- elementary step CH$_3$OH* → CH$_2$OH* + H* on EtCp-covered Ru(10$\bar{1}$5) (1.8 EtCp nm⁻²), lateral cell area: 1.69 nm²: rev-vdW-DF2 (remark: this method missed its lab check on clean surfaces' barriers; the clean surface's cell may differ in width) energy of the transition state less that on the clean surface, both relative to the gas 0.43 eV
- the reaction Ir(C2H4)2(acac)* → Ir(CH3C(O)CC(CH3)O)(C2H4)2* + H* on Ir(111) precovered with 11.2 Al per nm², 1.61 nm² cell, acac: acetylacetonate: r²SCAN+rVV10//rev-vdW-DF2 (remark: the same calculation in rev-vdW-DF2 missed its lab check on clean surfaces' barriers; the barrier may be too high, as the path starts above the reactants' lowest state; the surface itself rearranges; the search may have missed a lower arrangement of the layer; the clean surface's value is doubtful; it binds differently on the clean surface) energy of the transition state less that on the clean surface, both relative to the gas 0.14 eV